Computed values

When monoclinic (P21/c) ZrO2 with N on 6.25% of the anion sites and compensating vacancies on 3.12% of the O sites (stress-free, Zr32O58N4 cell) is calculated with r2SCAN+rVV10, the density is 5.737 g/cm³ and the effective polar optical phonon frequency is 353 cm^-1.

We ran r2SCAN+rVV10 on Mg-doped tetragonal (P42/nmc) ZrO$_2$ with Mg on 6.25% of cation sites and compensating vacancies on 3.12% of O sites (stress-free, one quasi-random Zr30Mg2O62 cell) and found that its density is 5.886 g/cm³ and its effective polar optical phonon frequency is 226 cm^-1.

When yttrium-doped HfO$_2$, monoclinic P21/c polymorph, 6.25% cation-site substitution, 1.56% of O sites vacant as compensation (clamped to the polar phase's (111) plane at +1% biaxial strain, in its own lowest orientation, one quasi-random Hf30Y2O63 cell) is calculated with r2SCAN+rVV10, the density is 10.260 g/cm³ and the effective polar optical phonon frequency is 338 cm^-1.

When polar orthorhombic (Pca21) HfO2 with N on 3.12% of the anion sites and compensating vacancies on 1.56% of the O sites (stress-free, Hf32O61N2 cell) is calculated with r2SCAN+rVV10, the density is 10.493 g/cm³ and the effective polar optical phonon frequency is 314 cm^-1.